Formula  Symmetry  Case  Theory  Remark  Surface energy σ [J/m^2]
RhCo  R$\bar{3}$m  (11$\bar{2}$0) facet, 6.5 Å film  r²SCAN  doubtful: it includes the strain energy of another functional's geometry  2.27
CdZnSSe  Pmc2$_{1}$  (0 1 0) facet, 7.0 Å film  PBEsol  -  0.38
Co$_{2}$C  Pnnm  (0 0 1) facet, 7.1 Å film  PBE  doubtful: it includes the strain energy of another functional's geometry  2.79
LuOs$_{2}$Si$_{2}$  I4/mmm  (1 0 0) facet, 4.1 Å film  r2SCAN+rVV10  doubtful: it includes the strain energy of another functional's geometry  2.75
TiPtSiGe  Pmc2$_{1}$  (0 1 0) facet, 6.5 Å film  PET-OMAD-S (machine-learned potential)  -  1.60
tetragonal YOF  -  (1 0 0) facet, 5.7 Å film  PET-OMat-S (machine-learned potential)  -  1.08
Ga2NP  R3m  (11-20) surface, 3.5 Å film  PET-OMAD-S (machine-learned potential)  -  0.51
MnZnSe$_{2}$  P$\bar{3}$m1  (10$\bar{1}$0) facet, 9.8 Å film  LDA  doubtful: it includes the strain energy of another functional's geometry  0.63
MgZn$_{3}$O$_{4}$  P3m1  (11$\bar{2}$0) facet, 4.9 Å film  PBEsol  -  1.17
PdNiGe$_{2}$  P2$_{1}$/m  (0 1 0) facet, 3.6 Å film  PET-OMat-S (machine-learned potential)  -  0.91
HfZr2N3  Immm  (010) surface, 9.1 Å film  PBE  doubtful: it includes the strain energy of another functional's geometry  1.46
HfSe$_{2}$  P2$_{1}$/c  (0 0 1) facet, 6.6 Å film  r²SCAN  -  0.35
GeSiO$_{4}$  P2$_{1}$/c  (0 0 1) facet, 7.1 Å film  SCAN  doubtful: it includes the strain energy of another functional's geometry  1.78
Co2NiSi6  P-3m1  (10-10) surface, 6.5 Å film  LDA  doubtful: it includes the strain energy of another functional's geometry  2.21
Ge$_{2}$Si$_{3}$C$_{3}$Sn$_{2}$  R3m  (11$\bar{2}$0) facet, 7.3 Å film  r²SCAN  doubtful: it includes the strain energy of another functional's geometry  0.97
MoGeSi  C2/m  (1 1 0) facet, 9.0 Å film  MACE-MPA-0 (machine-learned potential)  -  1.87
Ta$_{2}$O$_{5}$  Cmmm  (0 1 0) facet, 12.9 Å film  r2SCAN+rVV10  doubtful: it includes the strain energy of another functional's geometry  0.93
Ni$_{2}$PAs  P$\bar{6}$m2  (11$\bar{2}$0) facet, 3.5 Å film  r²SCAN  doubtful: it includes the strain energy of another functional's geometry  0.66
ZrTiGe$_{2}$  R$\bar{3}$m  (11$\bar{2}$0) facet, 7.6 Å film  PET-OMAD-S (machine-learned potential)  -  1.88
Zn$_{4}$Se$_{2}$TeS  I$\bar{4}$2m  (1 0 0) facet, 14.2 Å film  r²SCAN  -  0.90
TiTaSi$_{4}$  P2$_{1}$/m  (0 1 0) facet, 7.2 Å film  LDA  doubtful: it includes the strain energy of another functional's geometry  1.83
CaCN$_{2}$  R$\bar{3}$m  (11$\bar{2}$0) facet, 3.7 Å film  PBE  -  0.49
BiSc$_{2}$N$_{3}$  Immm  (0 1 0) facet, 4.8 Å film  SevenNet-l3i5 (machine-learned potential)  -  0.30
CoSn$_{2}$  I4/mcm  (1 0 1) facet, 4.2 Å film  PBE  -  0.77
epsilon-Ag3Sn  Pmmn  (100) surface, 4.8 Å film  PBEsol  -  0.79
WMo2  Fmmm  (001) surface, 13.3 Å film  optB86b-vdW  doubtful: it includes the strain energy of another functional's geometry  3.20
orthorhombic ZnSiN$_{2}$  Pna2$_{1}$  (0 1 0) facet, 9.5 Å film  RPBE  doubtful: it includes the strain energy of another functional's geometry  1.82
TiAl$_{2}$  I4$_{1}$/amd  (0 0 1) facet, 18.1 Å film  PBE  doubtful: it includes the strain energy of another functional's geometry  1.67
CdZn$_{2}$S$_{2}$Se  P3m1  (11$\bar{2}$0) facet, 7.9 Å film  PBEsol  -  0.32
RuRh  C2  (1 0 0) facet, 5.7 Å film  PBEsol  -  3.15
L10 NiFe  P4/mmm  (110) surface, 7.0 Å film  PBEsol  -  2.81
AlB3N4  P3m1  (11-20) surface, 6.8 Å film  PET-OMAD-S (machine-learned potential)  -  1.07